the second transition state in the aqueous cleavage of the Hf-O bond of Hf(OH)3-OHf(OH)3 (a cluster model of HfO2) by HF2⁻, no further explicit waters, etchant at 1 mol/L, a path on which the metal first binds the new group; at this point: Hf-F forms / ωB97M-V/SMD//B3LYP-D4 / Wiberg bond order (WBO) of the hafnium–oxygen bond to the leaving group 0.96 / Wiberg bond index of the forming Hf–F bond 0.06